| Formula | Space group | Theory | Effective mass of electrons [m₀] |
|---|---|---|---|
| ordered Mg0.5Hg0.5S | R3m, #160 | PBEsol | 0.10 |